Calculated properties

Formula & Space group & observed & Functional & Formation energy from the elements [eV per atom] \\
\hline
wurtzite BeS & P63mc & BeS (F-43m): formation enthalpy -233.9 kJ/mol, or -1.212 eV/atom (298 K) & r2SCAN meta-GGA & -1.21 \\
Fe$_{5}$B$_{6}$ & Cmmm & - & r2SCAN meta-GGA & -0.19 \\
Ca2Nb2O6F & I4122 & - & r2SCAN meta-GGA & -3.22 \\
AgMgTmAs$_{2}$ & P3m1 & - & r2SCAN+rVV10 & -0.94 \\
SnC$_{2}$NH$_{8}$I$_{3}$ & Pm & - & optB86b-vdW & -0.31 \\
Mg$_{2}$SrSb$_{2}$ & P$\bar{3}$m1 & - & r2SCAN meta-GGA & -0.94 \\
Cu$_{2}$SrNaSb$_{2}$ & P$\bar{3}$m1 & - & r2SCAN+rVV10 & -0.51 \\
Al$_{5}$Mg$_{6}$CsTe$_{14}$ & P1 & - & r2SCAN meta-GGA & -0.87 \\